DFT results

Zr2Ge (P4/nmm), (001) surface, 7.7 Å film by hybrid DFT (HSE06) -> E_vac − EF 2.9 eV
Ta2WAlC2 (No. 156), hafnium replacing tantalum (site 3 of 4), 1 in 16 by N12 (remark: doubtful: the cells may differ in a second way, such as a distortion that only some of them made, so their differences needn't come from the stated change) -> electronic density of states near the Fermi level (within about 0.4 eV) 0.354 states/eV per atom
Au2Zn2In (I4/mmm) by optB88-vdW -> electronic density of states near the Fermi level (within about 0.2 eV) 0.331 states/eV per atom
perovskite-type ScRh3B, neutral rhodium vacancy, 35-atom cell, from the pure elements by DFT (r2SCAN) -> defect formation energy 1.2 eV
Cu3AsS4 (No. 215), antimony replacing arsenic, 1 in 4 by DFT (r2SCAN) -> electronic density of states near the Fermi level (within about 0.4 eV) 0.338 states/eV per atom
Te2AsPS (No. 12) by HSE06+D3(BJ) (remark: doubtful: the cell and its end members may not have kept one structure) -> formation energy referenced to the R-3m phases of Te2As2S and Te2P2S 10.35 meV atom⁻¹
Zr2In (No. 12), (001) surface, 20.7 Å film by DFT (r2SCAN) -> E_vac − EF 3.6 eV
Pd3Te3Se (No. 8) by HSE06+D3(BJ) -> calculated Eg 0.0 eV